RuS3Sr in Pnma, orthorhombic / DFT-PBEsol / formation energy -0.9 eV atom⁻¹
ordered Ba0.5Ca0.5SnO3 in P4/mmm, tetragonal / SevenNet-0 (machine-learned potential) (remark: without LO-TO splitting) / highest-frequency Γ mode without LO–TO splitting 736 cm⁻¹
NiPtSi2 in Pmn21 / BEEF-vdW / DOS within ~0.2 eV of EF 0.276 states/eV per atom
AgPd2 in I4/mmm, tetragonal / PET-OMat-S (machine-learned potential) / Voigt–Reuss–Hill shear modulus 45.25 GPa / modulus of elasticity (Hill average) 122.1 GPa / C11 213.9 GPa / C12 70.39 GPa / C13 119.9 GPa / C33 168.3 GPa
NbSiV2 in Ama2, orthorhombic, ε_biax = -0.5% in the (100) plane / DFT-PBEsol / calculated band gap Eg 0.0 eV
IrMn in P4/mmm, +3.6% shear strain between [110] and [001] / DFT-HSE06 / DOS within ~0.4 eV of EF 0.676 states/eV per atom / degree of spin polarisation around EF -23.08 %
CsBrF6 in R-3m / PET-MAD-S 1.6 (machine-learned potential) / C44 2.52 GPa / isotropic Poisson ratio (VRH) 0.314 / aggregate compressional wave velocity VP 2.540 km/s / transverse wave speed cT in a polycrystalline solid 1.322 km/s / Debye temperature from elastic constants 166.4 K
ordered GeS0.25Se0.5Te0.25 in I-42m, tetragonal / PET-OMat-S (machine-learned potential) (remark: doubtful: it relaxed to a cell whose proportions differ from the given one's by over 8%) / volume per atom 30 Å³ per atom
Al8IrNi2PtRh4 in Imm2, orthorhombic, -4.5% uniaxial strain parallel to [001] / MACE-MPA-0 (machine-learned potential) / volume per atom 13 Å³ per atom
SrMn3O4 in Cmmm / PBEsol+U / DOS within ~0.2 eV of EF 0.260 states/eV per atom / degree of spin polarisation around EF 11.40 % / maximum atom-resolved spin moment 4.324 μ_B
orthorhombic Cu2S4SiZn, +4.5% [010] uniaxial strain, lateral dimensions fixed / DFT-HSE06 / calculated minimum direct energy gap 2.603 eV [measured: unstrained Cu2S4SiZn (wurtz-stannite, Pmn21): smallest direct gap = 3.32 eV (300 K)]
AlAs4In6P3 in R3m, rhombohedral, under 1 GPa / DFT-r2SCAN / volume per atom 21 Å³ per atom
MgMo5Te8 in F-43m / DFT-PBEsol / formation energy 0.1 eV atom⁻¹
C3MoTaTi in P3m1, trigonal, under 12 GPa / DFT (LDA) / DOS within ~0.2 eV of EF 0.385 states/eV per atom
ordered LiSn0.5Ge0.5S2 in Cm, monoclinic / vdW-DF-cx / calculated band gap Eg 1.9 eV
GePb4S4Se in R3m, rhombohedral / DFT-PBEsol / volume per atom 25 Å³ per atom
C9H5F3MoO3 in P1, triclinic, under 4 GPa / HSE06+D3(BJ) / lowest zone-centre optic mode frequency (negative when imaginary) 55.64 cm⁻¹
C14H4S12 in P-1, triclinic, under 4 GPa / r2SCAN+D3(BJ) / a 5.845 angstrom / lattice parameter b 6.043 angstrom / c-axis length 11.28 angstrom / crystal density 2.411 g/cm3 / average nearest-neighbor distance 1.433 angstrom / shortest C nearest-neighbour distance 1.081 angstrom
C18H4Cl4As4S4 in P-1, triclinic / r2SCAN+D3(BJ) / lowest zone-centre optic mode frequency (negative when imaginary) 29.68 cm⁻¹
HfSe8W2 in P-3m1, trigonal / rev-vdW-DF2 / lowest zone-centre optic mode frequency (negative when imaginary) -27.00 cm⁻¹
CrMnPt4Al2 in P4/mmm / SevenNet-l3i5 (machine-learned potential) (remark: not the ground state; without LO-TO splitting) / highest-frequency Γ mode without LO–TO splitting 302 cm⁻¹
ordered Zr0.5Ti2.5S4 in Cmmm, orthorhombic, +1.5% uniaxial strain parallel to [001] / DFT-PBEsol / DOS within ~0.4 eV of EF 0.680 states/eV per atom / uniaxial tensile stress (negative in compression) 2.195 GPa
Co2Cu6Ni3Pt5 in P1, triclinic, ordered P1 structure with 47% unlike-atom pairs / SevenNet-0 (machine-learned potential) / formation energy 0.0 eV atom⁻¹
CaTi2O4-type Fe3O4 / vdW-DF (remark: not the ground state) / DOS within ~0.4 eV of EF 0.968 states/eV per atom / degree of spin polarisation around EF -33.01 % / maximum atom-resolved spin moment 3.842 μ_B [measured: Fe3O4 (Fd-3m): ordered moment = 3.82 μB (single crystal, for Fe, 298 K, A (tetrahedral) site, 1.2% Ti, room temperature uncertain)]